| Compound | Space group | System | Functional | Remark | Result | measured |
|---|---|---|---|---|---|---|
| Fe2Co3PtNi2 | Pmm2 | - | r2SCAN+rVV10 | - | total magnetic moment per atom 1.7 Bohr magnetons per atom | - |
| Tl5HF4 | No. 12 | lattice parameters set to Cs5HF4 values | r2SCAN meta-GGA | - | orientationally averaged effective hole mass (harmonic average) 0.928 m_e | - |
| TiAg3 | No. 225 | - | TPSS | - | near-Fermi-level density of states (DOS, window half-width ≈ 0.2 eV) 0.932 states/eV per atom; average Fermi velocity 3.062 10⁵ m/s | - |
| Mg6SnO8 | Fm-3m | +1.5% biaxial strain in the (001) plane, other dimensions held | HSE06+BSE | - | refractive index at 589 nm including excitonic effects 1.849 | - |
| Be2Sn2P3Bi | No. 5 | - | r2SCAN meta-GGA | - | ρ_calc 5.213 g/cm^3; nearest-neighbor distance averaged over all atoms 2.322 Å; cell length a 12.51 Å; unit-cell parameter b 5.618 Å; cell length c 5.618 Å; β (conventional cell) 116.0 degrees | - |
| NaLiNb2S4 | No. 164 | - | rVV10 | - | Debye temperature Θ_D from the average sound velocity 453.6 K | - |
| Cu6BiSbSe8 | Amm2 | +3.6% biaxial strain in the (001) plane | DFT (PBEsol) | doubtful: the average over energy may be far from the value at the Fermi level itself, and can even change the other way | near-Fermi-level density of states (DOS, window half-width ≈ 0.4 eV) 0.558 states/eV per atom | - |
| Cu2CdGeS2Te2 | No. 40 | - | HSE06 hybrid DFT | doubtful | computed E_gap 0.4 eV | - |
| LaCuGa | No. 194 | - | PET-OMAD-S (machine-learned potential) | - | C44 17.45 GPa; Poisson's ratio (Hill) 0.348; longitudinal wave velocity of the polycrystalline aggregate 3.591 km/s; transverse elastic wave velocity in the polycrystal 1.732 km/s; Debye temperature Θ_D from the average sound velocity 210.8 K | - |
| Ca6Cr2O | Fm-3m | - | DFT (PBEsol) | not the ground state | cell volume per atom 27 Å^3/atom | - |
| Ta3NbO10 | No. 8 | biaxially strained by +1.6% in the (001) plane, cell otherwise fixed | r2SCAN meta-GGA | doubtful | orientationally averaged effective hole mass (harmonic average) 2.224 m_e | - |
| CrPd12 | Im-3 | - | r2SCAN-L | not the ground state | computed E_gap 0.0 eV | - |
| Cd6SnO8 | Fm-3m | at 2 GPa | r2SCAN meta-GGA | - | computed E_gap 0.6 eV | - |
| Y3MoO6 | No. 148 | - | SOGGA | doubtful: it includes the strain energy of another functional's geometry | formation energy per atom -3.0 eV/atom | - |
| GaAl4As2Sb3 | No. 119 | - | r2SCAN+D4 | - | orientationally averaged effective hole mass (harmonic average) 0.204 m_e | - |
| SnSi7 | No. 115 | lattice parameters set to GeSi7 values | DFT (PBEsol) | - | Hill-averaged shear modulus G_H 50.97 GPa; E_Hill 132.1 GPa; C11 179.3 GPa; C12 62.77 GPa; C13 82.53 GPa; C33 155.6 GPa | - |
| WCo2Cu | No. 139 | - | MACE-MPA-0 (machine-learned potential) | - | lowest q = 0 optical phonon frequency ν_opt (minus sign if imaginary) 147.2 1/cm | - |
| WV2S2Se4 | No. 156 | - | HSE06+D3(BJ) | - | total magnetic moment per atom 0.2 Bohr magnetons per atom | - |
| BaCrSe3 | No. 221 | - | DFT (PBEsol) | not the ground state | total magnetic moment per atom 0.5 Bohr magnetons per atom | - |
| Pb2CaNSb | No. 123 | - | OFR2 | - | cell volume per atom 24 Å^3/atom | - |
| PNO2H6 | No. 12 | - | rev-vdW-DF2 | - | formation energy per atom 0.4 eV/atom | PNO2H6 (Cmme): formation enthalpy = -180 kcal/mol, or -0.7806 eV/atom (298 K) |
| CsRbK2Cl4 | No. 10 | - | SCAN+rVV10 | - | computed E_gap 5.5 eV | - |
| Fe2CoPtNi2 | No. 99 | - | r2SCAN meta-GGA | - | near-Fermi-level density of states (DOS, window half-width ≈ 0.2 eV) 0.778 states/eV per atom; spin polarisation near the Fermi level -61.08 %; highest spin moment of any atom 3.053 μB; orbital moment m_orb of the most strongly magnetic element 0.058 μB | - |
| Ta2WS4Se2 | No. 156 | - | HSEsol | - | computed E_gap 0.0 eV | - |